DFT results

Within rev-vdW-DF2, ZrAgGa2 [P4/mmm, #123] (at p = 3 GPa) is found to have a mean atomic volume of 17.1 Å^3/atom.
Within r2SCAN+D3(BJ)-ATM, Sc2AsTe [P6_3/mmc, #194] is found to have a mean atomic volume of 22.5 Å^3/atom.
Within PBEsol, V4GeSn3 [Amm2] is found to have a mean atomic volume of 19.0 Å^3/atom.
TaMo5 [P2/m, #10] (uniaxial strain ε = -1% along [100]) was studied in EAM (force field), where its mean atomic volume equals 15.9 Å^3/atom.